- ordered Na₀.₅Li₀.₅H₂N [No. 43]: revPBE+D3(BJ) (remark: doubtful: the cell and its end members may not have kept one structure) formation energy referenced to the Fddd phases of NaH₂N and LiH₂N 11.71 meV/atom